{"formula": "Ge-doped GaAs (F-43m, 6.9×10²⁰ cm⁻³, 3.12% of As sites substituted)", "case": "periodic dopants in charge state q = 0, undoped lattice parameters from r2SCAN", "xc": "r2SCAN meta-GGA", "remark": "not checked against measurements", "change in Fermi level penetration into the valence band caused by the spin–orbit interaction (undoped host, rigid-band model, matched hole concentration) [eV]": 0.097}
{"formula": "SiH2Cl2* on Si-terminated IrSi(011) (setting with b < a < c)", "xc": "optB88-vdW//rev-vdW-DF2", "remark": "the same calculation in rev-vdW-DF2 missed its lab check; some starts fell apart, so it may be short-lived", "adsorption energy (negative values indicate binding) [eV]": -0.49, "formation energy referenced to gas-phase HCl, SiH4 and H2 [eV]": -2.13}
{"formula": "non-polar orthorhombic (Pbcn) HfO2 with In on 12.5% of the cation sites and Ta on 12.5% of the cation sites", "case": "stress-free, one quasi-random Hf24In4Ta4O64 cell", "xc": "r2SCAN meta-GGA", "remark": "not checked against measurements", "energy difference from the polar Pca2_1 phase, E − E(Pca2_1) [meV per formula unit]": -21.4}
{"formula": "orthorhombic TiSi", "sg": "#62", "case": "fluorine interstitial, F incorporated from HF with loss of H2, at its preferred site coordinated to 4 Ti and 4 Si", "xc": "r2SCAN meta-GGA", "remark": "not checked against measurements", "solution energy without ZPE correction [eV]": 2.26, "ZPE-corrected solution energy [eV]": 2.21}
{"formula": "GaN", "case": "hydrogen interstitial next to a magnesium dopant on a gallium site, charge 0, atom: N with 1 H at 1.03 Å, 3 Ga at 2.02 to 2.03 Å and 1 Mg at 2.16 Å, 1.0 Å from the defect", "xc": "r2SCAN meta-GGA", "N Bader charge q (ground state) [e]": -1.64, "N Bader charge variation ΔQ with respect to the perfect lattice [e]": -0.03}
{"formula": "the gas-phase silylation GeCl4 + SiH4 → GeCl3SiH3 + HCl", "xc": "PBE0-D3(BJ)//ωB97X-D3(BJ)", "remark": "not checked against measurements", "enthalpy of activation at 298 K (singlet pathway, from separated reactants) [kJ mol⁻¹]": 214.3}
{"formula": "amorphous InGaZnO4 of low density (4.75 g/cm³)", "case": "O atom (bonded to 1 Ga and 2 Zn; 2.66 Å from the defect) at an O vacancy (charge +2; the missing O was bonded to 1 In and 3 Zn; nearest metals In at 2.0 Å, Zn at 2.0 Å, Zn at 2.3 Å, Zn at 3.1 Å and Zn at 3.2 Å)", "xc": "LAK on r2SCAN geometries", "remark": "such values missed their lab check; a learned potential made the glass", "oxygen-17 quadrupolar coupling C_Q [MHz]": 5.36}
{"formula": "OH-terminated amorphous Al2O3 (7.2 OH nm⁻²)", "case": "(cyclopentadienyl)indium adsorbed, 1.11 nm² supercell", "xc": "r2SCAN+rVV10", "remark": "one patch of a glass that a learned potential made; the adsorbed molecule has a nearly broken bond; the slab has a lower form", "μ_cell(after adsorption) − μ_cell(before adsorption), positive for the positive end outward [e Å]": 0.05, "zero-point energy correction to the adsorption energy [eV]": 0.02, "harmonic-limit adsorption entropy at 250 °C, 1 bar [J/(mol K)]": -167}
{"formula": "ZnCl + OCH2CF3 dissociation channel of the isolated ZnCl(OCH2CF3) molecule", "xc": "ωB97M-V//ωB97X-D3(BJ)", "remark": "not checked against measurements", "bond cleavage energy at 0 K [eV]": 3.71}
{"formula": "a free-standing (110) film of 8 cation layers cut from monoclinic (P21/c) HfO2", "case": "with 3 × (O replaced by NH) on each face per 38 Å² cell", "xc": "r2SCAN+rVV10", "remark": "not checked against measurements", "surface energy σ (mean of both faces, relative to the crystal and free NH3 and H2O at 0 K) [J m-2]": 3.37, "E_form referenced to monoclinic P21/c bulk and free molecular NH3 and H2O at 0 K [meV per cation]": 995.3, "energy of reaction of the bare film with NH3 to release H2O, per O replaced by NH (exothermic if negative) [eV]": 1.157}
{"formula": "bare monoclinic WO3(001)", "case": "ordered monolayer of the carboxylic acid C12H24O3 (R-COOH → RCOO* + H*, R = 11-hydroxyundecyl, H* on a surface anion)", "xc": "rev-vdW-DF2", "remark": "this kind of calculation missed its lab check; at one density or more, protons moved, so the layer isn't quite the equation's product", "packing density with the lower energy per molecule (1.84 vs. 3.69) [molecules/nm²]": 3.69}
{"formula": "orthorhombic TiSi2", "sg": "#70", "case": "freestanding (111) thin film (t = 0.87 nm), 14-atomic-layer slab, Si termination on both sides, each truncated 0.28 Å above the underlying Si layer, current in the [1-10] direction at 300 K, axes chosen so that a < b < c", "xc": "r2SCAN meta-GGA", "remark": "not checked against measurements; partly reconstructed from the ideal cut", "ballistic conductance divided by width (G_b/W) [G₀/nm]": 5.06, "area-normalized ballistic conductance [×10¹⁵ S/m²]": 0.451, "ballistic G/A as a fraction of the bulk value": 0.726, "electrical conductivity normalized to the bulk value for the same constant relaxation time": 0.379}
{"formula": "gaseous OsOF4", "case": "name: tetrafluorooxoosmium", "xc": "binary-encounter-Bethe (BEB) theory on Hartree-Fock orbitals with an ωB97M-V threshold", "remark": "not checked against measurements; its ionization threshold is unsure; Hartree-Fock's electronic state may differ from DFT's", "ionization rate constant K_iz for Maxwellian electrons at T_e = 2 eV [m³/s]": 2.8e-17, "ionization rate constant K_iz for Maxwellian electrons at T_e = 3 eV [m³/s]": 3.4e-16, "ionization rate constant K_iz for Maxwellian electrons at T_e = 5 eV [m³/s]": 3.7e-15, "ionization rate constant K_iz for Maxwellian electrons at T_e = 10 eV [m³/s]": 3.1e-14}
{"formula": "amorphous indium gallium zinc oxide with an atomic ratio of In:Ga:Zn = 1:1:2", "case": "In atom (neighbours O at 2.14, 2.16, 2.17, 2.23, 2.28 and 2.31 Å; nearest metal Zn at 2.79 Å; 3.24 Å from the defect) at interstitial H (charge +1; as a hydroxyl; nearest metals Zn at 2.3 Å, Ga at 2.4 Å, Ga at 2.7 Å, Zn at 2.9 Å and Zn at 3.1 Å)", "xc": "r2SCAN meta-GGA", "remark": "such values missed their lab check, which had only other elements; a learned potential made the glass; includes a lasting rearrangement of the glass", "nuclear quadrupole interaction constant C_Q(¹¹⁵In) [MHz]": -112, "EFG tensor asymmetry": 0.68}
{"formula": "an extra Ta atom in amorphous Ta4N5", "case": "relaxed from the largest voids, mean over sites", "xc": "PBEsol on r2SCAN geometries", "remark": "the same calculation in r2SCAN missed its lab check; a learned potential made the glass; the glass settled further at some sites; single hops understate the barrier to diffusion", "lowest hopping barrier (single jump) [eV]": 1.40, "E_sol(TS) of the lowest-barrier hop, ref. bulk Ta [eV]": 1.13}
{"formula": "monoclinic Ga2O3", "case": "carbon dopant on an oxygen site, O site with Ga coordination number 3 and average bond distance 1.91 Å, supercell moment 0 μB for charge +2, 1 μB for charge +1, metastable atomic arrangement for charge +1", "xc": "HSE06 hybrid DFT", "remark": "one charge is never the lowest (negative U); such energies were too low in their lab check", "vertical optical emission energy, conduction band to defect, charge +2 before capture [eV]": 0.11, "vertical photoionization energy for electron emission from charge state +1 [eV]": 2.80}